[vdW-DF2] ZrMgO3 (No. 99): formation energy from the elements = -3.17 eV per atom
[DFT (LDA)] Ni3Co3GeSi5 (No. 25) (remark: doubtful: it includes the strain energy of another functional's geometry): formation energy from the elements = -0.49 eV per atom
[optB88-vdW] Sn2SSe3 (No. 12), C2/m-ordered, unlike-pair fraction 46% (remark: doubtful: it includes the strain energy of another functional's geometry): formation energy from the elements = -0.23 eV per atom
[DFT-PBEsol] Al2Ga5P4Sb3 (No. 160): formation energy from the elements = -0.20 eV per atom
[DFT-PBEsol] In2CuAu2Ni (No. 156): formation energy from the elements = -0.05 eV per atom
[WC] Ag2CoAu9 (C2/m) (remark: doubtful: it includes the strain energy of another functional's geometry): formation energy from the elements = 0.06 eV per atom
[TM] VHfS4 (No. 12) (remark: doubtful: it includes the strain energy of another functional's geometry): formation energy from the elements = -1.26 eV per atom
[DFT-HSE06] NbCoMnSi2 (No. 119) (remark: not the ground state; doubtful: it includes the strain energy of another functional's geometry): formation energy from the elements = -0.28 eV per atom
[DFT-r2SCAN] Bi2ScKO6 (No. 146), R3-ordered, unlike-pair fraction 50%: formation energy from the elements = -1.91 eV per atom
[WC] CuPdSc2 (No. 123): formation energy from the elements = -0.60 eV per atom
[DFT-PBEsol] ZrGe2Si3N8 (No. 9): formation energy from the elements = -0.84 eV per atom
[revTPSS] ZrSrSb2 (No. 166) (remark: doubtful: it includes the strain energy of another functional's geometry): formation energy from the elements = -0.86 eV per atom